Simulation summary

PtSSe, sheet by PBE (remark: doubtful) → valence band maximum below the vacuum level 5.5 eV